rutile GeO2 in P42/mnm, Ru on Ge's site, charge +1, spin 3/2, about D2h symmetry, nucleus: Ge with 6 O at 1.87 to 1.95 Å, 3.48 Å from the atom with the most spin, mean of 4 alike; HSE06 (remark: the sign means little, as η is near 1); ⁷³Ge NQCC (eQV_zz/h) 19.8 MHz; EFG asymmetry parameter η 0.91